DFT results

RPBE//rev-vdW-DF2 predicts that HCOO* → HCO* + O* on Ru(10$\bar{1}$5) (remark: a much lower path may exist) has an E$_{TS}$ − E$_{IS}$, with the adsorbed reactant as initial state of 1.64 eV.
r²SCAN+rVV10//rev-vdW-DF2 gives the reaction CH3F* → CH3* + F* on Rh(111) (remark: the same calculation in rev-vdW-DF2 missed its lab check; only an estimate, as no saddle converged; the slab's lower magnetic state isn't used) an E$_{TS}$ − E$_{IS}$, with the adsorbed reactant as initial state of 0.93 eV and an E$_a$,app (from the gas-phase reactant) of 0.56 eV.
RPBE//rev-vdW-DF2 gives the reaction Mo((CH3)3CN)2(N(CH3)2)2* → Mo(CH3C(CH2)(CH3)N)((CH3)3CN)(N(CH3)2)2* + H* on Mo(110) precovered with 4.6 H per nm² (surface cell area 1.75 nm²) an E$_{TS}$ − E$_{IS}$, with the adsorbed reactant as initial state of 0.97 eV, an E$_a$,app (from the gas-phase reactant) of 0.64 eV and a ΔΔE_TS (covered − clean, each vs. gas phase) of 0.13 eV.
r²SCAN+rVV10//rev-vdW-DF2 gives COH* dissociation into OH* and C* on W(110) (remark: the same calculation in rev-vdW-DF2 missed its lab check) an E$_{TS}$ − E$_{IS}$, with the adsorbed reactant as initial state of 0.75 eV.
RPBE//rev-vdW-DF2 predicts that the SiFN(CH$_3$)$_2$(a) → SiN(CH$_3$)$_2$(a) + F(a) step on the C49-TiSi$_2$(021) slab terminated by Si (bulk cell with a < c < b) has an E$_{TS}$ − E$_{IS}$, with the adsorbed reactant as initial state of 0.67 eV.
RPBE//rev-vdW-DF2 predicts that the surface reaction Ta(CH$_3$)(NH$_3$)Cl$_2$(a) → Ta(CH$_3$)(NH$_2$)Cl$_2$(a) + H(a) on the N termination of ε-TaN(10$\bar{1}$1) has an E$_{TS}$ − E$_{IS}$, with the adsorbed reactant as initial state of 0.75 eV.
rev-vdW-DF2 gives OH* → H* + O* on O-precovered Ir(111) (5.8 O atoms/nm²) (surface cell area 1.03 nm²) (remark: this method missed its lab check on clean surfaces' barriers; the barrier may be too high, as the path starts above the reactants' lowest state) an E$_{TS}$ − E$_{IS}$, with the adsorbed reactant as initial state of 1.40 eV, an activation barrier for the back reaction starting from separately adsorbed products of 1.22 eV and a ΔΔE_TS (covered − clean, each vs. gas phase) of 0.45 eV.
optB88-vdW//rev-vdW-DF2 gives Al–N(CH$_3$)$_2$ bond scission in Al(N(CH$_3$)$_2$)(Me-amd)* yielding Al(Me-amd)* + N(CH$_3$)$_2$* on Al$_3$Sc(111) with Al/Sc termination (Me-amd: N,N'-dimethylacetamidinate) (remark: the same calculation in rev-vdW-DF2 missed its lab check) an E$_{TS}$ − E$_{IS}$, with the adsorbed reactant as initial state of 1.19 eV.